DFT results

* Au3 Pd1 (space group C2/m), (100) facet, 9.4 Å film: PET-MAD-S 1.6 (machine-learned potential) E_surf 1.09 J m-2
* C3 Si2 Sn1 (space group P3m1), neutral Si monovacancy (V_Si) (site 2 of 2), 24-atom cell, from the pure elements: DFT-PBE E_f 6.25 eV
* CoCu (space group C2/m), (100) surface, 4.0 Å film: DFT-PBEsol net magnetic moment μ 0.83 μ_B/atom
* Ta, (111)-oriented film, about 10 Å thick, with Nb for the outermost Ta: DFT-PBE average nearest-neighbor distance 2.746 Å, z_max − z_min of the atomic positions 8.981 Å, shortest interatomic distance between a substituted site and the remainder of the film 2.635 Å
* Mn1 Ni1 (space group R-3m), (10-10) facet, 3.5 Å film: DFT-PBE (remark: doubtful) work function Φ 4.22 eV
* Ge1 O4 Si1 (space group P-42_1m), (100) facet, 8.6 Å film: DFT-PBEsol ionization energy 8.42 eV
* Mo1 S4 Se2 W2, Sb on the Se site (Sb_Se) (next to 2 Mo and 1 W) in a sheet, 1 in 6: DFT-PBE (remark: doubtful: it includes the strain energy of another functional's geometry) energy of substitution 2.17 eV
* C2 Mo1 Si1 (space group P6_3mc), (11-20) facet, 6.1 Å film: DFT (LDA) E_surf 2.23 J m-2
* Mo1 S4 Sn1 (space group Pmmn), nanosheet, 1 layer: DFT (LDA) DOS near EF (about ±0.2 eV) 0.321 states/eV per atom
* S4 Sn1 Ta1 (space group P2/m): DFT (LDA) atomic volume 20.5 Å³/atom
* Ge1 Pt2 Si1 (space group P2_1/m), (010) facet, 3.6 Å film: DFT-PBEsol DOS near EF (about ±0.2 eV) 0.630 states/eV per atom
* AlAs, (110) film, about 12 Å thick, with Sb for the outermost As: DFT-PBE ionization energy 4.64 eV
* Th2S3-type Ti2O3 (space group Pnma), (100) facet, 7.9 Å film: LAK work function Φ 4.42 eV; vs experimental value: Ti2O3 (R-3c): work function 3.9 eV (single crystal, (10-12) face, UHV cleaved)
* Cr1 Cs1 S2 (space group R-3m): DFT (LDA) largest atomic spin magnetic moment 3.346 Bohr magnetons
* Ge1 Hf1 Si3 Ti1 (space group C2): DFT-PBE DOS near EF (about ±0.2 eV) 0.333 states/eV per atom
* O5 Ta2 (space group Cmmm), (010) facet, 6.5 Å film: DFT-PBE electron affinity 3.55 eV; vs experimental value: O5 Ta2 (phase not stated): electron affinity 3.3 eV